Computed values

C$_6$H$_{12}$CuN$_4$OS$_2$ (space group Cc, #9) by r²SCAN+rVV10 → electron occupation of the 3d subshell per copper atom 9.3, centre of gravity of the occupied Cu 3d states with respect to the top of the valence band -2.17 eV, electron occupation of the 2p subshell per carbon atom 2.6, centre of gravity of the occupied C 2p states with respect to the top of the valence band -5.17 eV, electron occupation of the 2p subshell per oxygen atom 4.7, centre of gravity of the occupied O 2p states with respect to the top of the valence band -4.37 eV
Ag-Ga-Al compound Ag$_6$Ga$_5$Al (space group C2/m, #12) by r²SCAN → electron occupation of the 3p subshell per aluminum atom 2.2, centre of gravity of the occupied Al 3p states with respect to the Fermi energy -4.08 eV
Cs2AgCeI6 (space group Fm-3m) by r²SCAN+U → electron occupation of the 5p subshell per cesium atom 6.0, centre of gravity of the occupied Cs 5p states with respect to the top of the valence band -8.08 eV, electron occupation of the 4d subshell per silver atom 10, centre of gravity of the occupied Ag 4d states with respect to the top of the valence band -2.81 eV, electron occupation of the 5d subshell per cerium atom 1.8, electron occupation of the 4f subshell per cerium atom 1.2
RbAgZrCl6 (space group P-31c) by r²SCAN+rVV10 → electron occupation of the 4p subshell per rubidium atom 6.0, centre of gravity of the occupied Rb 4p states with respect to the top of the valence band -9.44 eV, electron occupation of the 4d subshell per silver atom 9.9, centre of gravity of the occupied Ag 4d states with respect to the top of the valence band -1.34 eV, electron occupation of the 4d subshell per zirconium atom 2.3, electron occupation of the 3p subshell per chlorine atom 5.5
Ca$_7$VN$_6$ (calcium vanadium nitride) (space group Pbcn, #60) by r²SCAN → electron occupation of the 3d subshell per vanadium atom 3.3, centre of gravity of the occupied V 3d states with respect to the top of the valence band -4.59 eV, electron occupation of the 2p subshell per nitrogen atom 4.7, centre of gravity of the occupied N 2p states with respect to the top of the valence band -3.45 eV
Sr$_2$Rh$_{12}$As$_7$ (strontium rhodium arsenide) (space group P$\bar{6}$, #174) by r²SCAN → electron occupation of the 4d subshell per rhodium atom 8.3, centre of gravity of the occupied Rh 4d states with respect to the Fermi energy -2.83 eV, electron occupation of the 4s subshell per arsenic atom 1.6, centre of gravity of the occupied As 4s states with respect to the Fermi energy -12.52 eV, electron occupation of the 4p subshell per arsenic atom 3.5, centre of gravity of the occupied As 4p states with respect to the Fermi energy -5.04 eV
Ti$_3$Ni$_2$Pt$_2$As$_4$ (titanium nickel platinum arsenide) (space group Pm, #6) by r²SCAN → electron occupation of the 4s subshell per arsenic atom 1.6, centre of gravity of the occupied As 4s states with respect to the Fermi energy -12.43 eV, electron occupation of the 4p subshell per arsenic atom 3.8, centre of gravity of the occupied As 4p states with respect to the Fermi energy -4.68 eV
KPbRhCl$_6$ (potassium lead rhodium chloride) (space group P$\bar{3}$1c, #163) by r²SCAN+rVV10 → electron occupation of the 3p subshell per potassium atom 6.0, centre of gravity of the occupied K 3p states with respect to the top of the valence band -12.35 eV, electron occupation of the 6s subshell per lead atom 2.0, centre of gravity of the occupied Pb 6s states with respect to the top of the valence band -6.50 eV, electron occupation of the 6p subshell per lead atom 1.2, electron occupation of the 4d subshell per rhodium atom 7.6
Ba-Pt-Al compound BaPtAl (space group P4/nmm, #129) by r²SCAN+rVV10 → electron occupation of the 5p subshell per barium atom 6.0, centre of gravity of the occupied Ba 5p states with respect to the Fermi energy -14.03 eV, electron occupation of the 5d subshell per platinum atom 9.2, centre of gravity of the occupied Pt 5d states with respect to the Fermi energy -3.68 eV, electron occupation of the 3p subshell per aluminum atom 2.2, centre of gravity of the occupied Al 3p states with respect to the Fermi energy -3.74 eV
Ba-Pd-Al compound BaPdAl$_4$ (space group Cmcm, #63) by r²SCAN → electron occupation of the 5p subshell per barium atom 5.9, centre of gravity of the occupied Ba 5p states with respect to the Fermi energy -12.99 eV, electron occupation of the 4d subshell per palladium atom 9.3, centre of gravity of the occupied Pd 4d states with respect to the Fermi energy -4.13 eV, electron occupation of the 3p subshell per aluminum atom 2.2, centre of gravity of the occupied Al 3p states with respect to the Fermi energy -2.68 eV
AgCrTe2 (space group R3m) by r²SCAN+rVV10 → electron occupation of the 5p subshell per tellurium atom 4.6, centre of gravity of the occupied Te 5p states with respect to the top of the valence band -3.27 eV
Ca2Pd2AgAu5 (space group P4/mbm) by r²SCAN → electron occupation of the 4d subshell per palladium atom 9.6, centre of gravity of the occupied Pd 4d states with respect to the Fermi energy -2.86 eV, electron occupation of the 4d subshell per silver atom 9.9, centre of gravity of the occupied Ag 4d states with respect to the Fermi energy -4.54 eV, electron occupation of the 5d subshell per gold atom 9.8, centre of gravity of the occupied Au 5d states with respect to the Fermi energy -4.49 eV
B$_4$BiGa$_3$O$_{12}$ (space group R32, #155) by r²SCAN → electron occupation of the 4p subshell per gallium atom 0.8, centre of gravity of the occupied Ga 4p states with respect to the top of the valence band -4.93 eV, electron occupation of the 2p subshell per boron atom 1.0, centre of gravity of the occupied B 2p states with respect to the top of the valence band -4.97 eV, electron occupation of the 2p subshell per oxygen atom 4.9, centre of gravity of the occupied O 2p states with respect to the top of the valence band -3.33 eV
AgCl$_{12}$Cs$_4$Sb$_2$ (space group R$\bar{3}$m, #166) by r²SCAN+rVV10 → electron occupation of the 5p subshell per cesium atom 6.0, centre of gravity of the occupied Cs 5p states with respect to the Fermi energy -7.69 eV, electron occupation of the 4d subshell per silver atom 9.7, centre of gravity of the occupied Ag 4d states with respect to the Fermi energy -3.25 eV, electron occupation of the 5s subshell per antimony atom 1.8, centre of gravity of the occupied Sb 5s states with respect to the Fermi energy -8.20 eV
Zr-Ni-Au-Al compound ZrNiAuAl (space group P$\bar{6}$m2, #187) by r²SCAN → electron occupation of the 3p subshell per aluminum atom 2.6, centre of gravity of the occupied Al 3p states with respect to the Fermi energy -3.37 eV
ZnCr$_2$Te$_4$ (zinc chromium telluride) (space group Fd$\bar{3}$m, #227) by r²SCAN+rVV10 → electron occupation of the 5p subshell per tellurium atom 4.6, centre of gravity of the occupied Te 5p states with respect to the Fermi energy -3.08 eV
BiIn$_2$O$_8$Te (space group Cmmm, #65) by r²SCAN → electron occupation of the 6s subshell per bismuth atom 1.5, centre of gravity of the occupied Bi 6s states with respect to the Fermi energy -9.02 eV, electron occupation of the 6p subshell per bismuth atom 1.2, centre of gravity of the occupied Bi 6p states with respect to the Fermi energy -4.96 eV, electron occupation of the 5s subshell per indium atom 0.5, centre of gravity of the occupied In 5s states with respect to the Fermi energy -6.19 eV
Li2PdTeO6 (space group R3) by r²SCAN → electron occupation of the 2p subshell per oxygen atom 5.0, centre of gravity of the occupied O 2p states with respect to the top of the valence band -2.64 eV
Ca$_2$La$_3$Ge$_3$ (calcium lanthanum germanide) (space group P6$_3$/mcm, #193) by r²SCAN → electron occupation of the 4p subshell per germanium atom 3.4, centre of gravity of the occupied Ge 4p states with respect to the Fermi energy -1.46 eV
hexagonal Al$_3$Pu by r²SCAN → electron occupation of the 6d subshell per plutonium atom 3.3, centre of gravity of the occupied Pu 6d states with respect to the Fermi energy -2.59 eV, electron occupation of the 5f subshell per plutonium atom 5.3, centre of gravity of the occupied Pu 5f states with respect to the Fermi energy -0.95 eV, electron occupation of the 3p subshell per aluminum atom 1.8, centre of gravity of the occupied Al 3p states with respect to the Fermi energy -2.77 eV
Ag$_3$Sn$_3$Se$_8$ (silver tin selenide) (space group R$\bar{3}$m, #166) by r²SCAN+rVV10 → electron occupation of the 4d subshell per silver atom 9.7, centre of gravity of the occupied Ag 4d states with respect to the Fermi energy -4.00 eV, electron occupation of the 5s subshell per tin atom 1.3, centre of gravity of the occupied Sn 5s states with respect to the Fermi energy -8.16 eV, electron occupation of the 5p subshell per tin atom 2.0, electron occupation of the 4p subshell per selenium atom 4.6
MnCoGe (space group P3m1) by r²SCAN → electron occupation of the 3d subshell per manganese atom 5.7, centre of gravity of the occupied Mn 3d states with respect to the Fermi energy -3.05 eV, electron occupation of the 3d subshell per cobalt atom 8.0, centre of gravity of the occupied Co 3d states with respect to the Fermi energy -2.10 eV, electron occupation of the 4s subshell per germanium atom 1.5, centre of gravity of the occupied Ge 4s states with respect to the Fermi energy -9.90 eV
Y-Ir-Ga compound YIrGa$_2$ (space group Cmcm, #63) by r²SCAN → electron occupation of the 4d subshell per yttrium atom 2.0, centre of gravity of the occupied Y 4d states with respect to the Fermi energy -2.73 eV, electron occupation of the 5d subshell per iridium atom 8.1, centre of gravity of the occupied Ir 5d states with respect to the Fermi energy -2.67 eV, electron occupation of the 4s subshell per gallium atom 1.1, centre of gravity of the occupied Ga 4s states with respect to the Fermi energy -6.82 eV
Sr-Ag-In-Sn compound Sr$_2$Ag$_3$In$_4$Sn (space group P$\bar{4}$m2, #115) by r²SCAN → electron occupation of the 5s subshell per tin atom 1.3, centre of gravity of the occupied Sn 5s states with respect to the Fermi energy -7.58 eV, electron occupation of the 5p subshell per tin atom 2.9, centre of gravity of the occupied Sn 5p states with respect to the Fermi energy -3.10 eV
BaZrSe$_3$ (barium zirconium selenide) (space group Pnma, #62) by r²SCAN+rVV10 → electron occupation of the 5p subshell per barium atom 6.0, centre of gravity of the occupied Ba 5p states with respect to the top of the valence band -12.30 eV, electron occupation of the 4d subshell per zirconium atom 2.7, electron occupation of the 4p subshell per selenium atom 4.9, centre of gravity of the occupied Se 4p states with respect to the top of the valence band -1.94 eV
Ba2SrTc2N6 (space group C2/m) by r²SCAN → electron occupation of the 5p subshell per barium atom 6.0, centre of gravity of the occupied Ba 5p states with respect to the top of the valence band -11.84 eV, electron occupation of the 4d subshell per technetium atom 4.9, centre of gravity of the occupied Tc 4d states with respect to the top of the valence band -3.67 eV, electron occupation of the 2p subshell per nitrogen atom 4.2, centre of gravity of the occupied N 2p states with respect to the top of the valence band -1.98 eV
Ag$_2$BeSnSe$_4$ (silver beryllium tin selenide) (space group I$\bar{4}$2m, #121) by r²SCAN+rVV10 → electron occupation of the 4d subshell per silver atom 9.8, centre of gravity of the occupied Ag 4d states with respect to the top of the valence band -3.56 eV, electron occupation of the 5s subshell per tin atom 1.3, centre of gravity of the occupied Sn 5s states with respect to the top of the valence band -8.43 eV, electron occupation of the 5p subshell per tin atom 2.0, electron occupation of the 4p subshell per selenium atom 4.6
Li$_2$PtH$_4$ (lithium platinum hydride) (space group I4/mmm, #139) by r²SCAN → electron occupation of the 5d subshell per platinum atom 9.1, centre of gravity of the occupied Pt 5d states with respect to the top of the valence band -1.68 eV, electron occupation of the 1s subshell per hydrogen atom 1.3, centre of gravity of the occupied H 1s states with respect to the top of the valence band -2.93 eV
Sr$_2$MgPt$_3$As$_4$ (strontium magnesium platinum arsenide) (space group P$\bar{4}$m2, #115) by r²SCAN → electron occupation of the 5d subshell per platinum atom 9.0, centre of gravity of the occupied Pt 5d states with respect to the Fermi energy -3.65 eV, electron occupation of the 4s subshell per arsenic atom 1.8, centre of gravity of the occupied As 4s states with respect to the Fermi energy -11.50 eV, electron occupation of the 4p subshell per arsenic atom 4.0, centre of gravity of the occupied As 4p states with respect to the Fermi energy -3.87 eV
Fe2Rh3Pt4 (space group C2/m) by r²SCAN → electron occupation of the 3d subshell per iron atom 6.4, centre of gravity of the occupied Fe 3d states with respect to the Fermi energy -3.84 eV, electron occupation of the 4d subshell per rhodium atom 8.3, centre of gravity of the occupied Rh 4d states with respect to the Fermi energy -2.81 eV, electron occupation of the 5d subshell per platinum atom 8.9, centre of gravity of the occupied Pt 5d states with respect to the Fermi energy -3.82 eV
Y-Cu-In compound Y$_2$CuIn$_3$ (space group P3m1, #156) by r²SCAN → electron occupation of the 4d subshell per yttrium atom 2.1, centre of gravity of the occupied Y 4d states with respect to the Fermi energy -2.20 eV, electron occupation of the 3d subshell per copper atom 9.7, centre of gravity of the occupied Cu 3d states with respect to the Fermi energy -3.02 eV, electron occupation of the 5s subshell per indium atom 1.1, centre of gravity of the occupied In 5s states with respect to the Fermi energy -6.23 eV
YPd2Sb (space group Fm-3m) by r²SCAN → electron occupation of the 5p subshell per antimony atom 3.6, centre of gravity of the occupied Sb 5p states with respect to the Fermi energy -3.81 eV